{"compound": "Pt₄CaGe₂", "space_group": "P4₂/mnm, #136", "method": "r²SCAN+SOC", "electronic DOS in a window of about ±0.4 eV centered on the Fermi energy [states/eV per atom]": 0.396}
{"compound": "InHf₂N", "space_group": "R3̄m, #166", "system": "point defect As_N, substituted fraction x = 1/7", "method": "optB86b-vdW", "remark": "doubtful: it includes the strain energy of another functional's geometry", "energy of substitution [eV]": 3.97}
{"compound": "Pd₃S₂", "space_group": "R32, #155", "system": "(101̄1) face, 13.1 Å thick layer", "method": "PBEsol", "calculated band gap [eV]": 0.00}
{"compound": "La8SiBi5", "space_group": "I-4", "system": "neutral La vacancy (8-fold site), 28-atom cell, from the pure elements", "method": "r2SCAN", "defect formation enthalpy ΔH_f [eV]": 1.76}